Calculations on a nanosheet of InGaSe2 with GGA-PBEsol yield a lattice constant a of 3.875 Å, a lattice constant b of 10.48 Å and a height between the outermost atoms of 3.440 Å.
With r²SCAN, we obtain for ZnHgSTe (#156) a lattice constant a of 4.258 Å and a lattice constant c of 6.946 Å.
Calculations on I incorporated on the Se sublattice (site 1 of 4) in Hf3ZrSe8 (#164) (4.17% I doping) with PBE+D3(BJ) yield a lattice constant a of 3.720 Å, a lattice constant c of 24.54 Å, a mean distance from the doped site to its 3 nearest neighbours of 2.976 Å and a change in volume per atom of 1.043 %.
With GGA-PBE, we obtain for V substituting for Mo in a sheet of MoSSe (1 in 12) a lattice constant a of 3.258 Å, a height between the outermost atoms of 3.234 Å, a mean distance from the doped site to its 6 nearest neighbours of 2.437 Å and a change in area per atom of 0.514 %.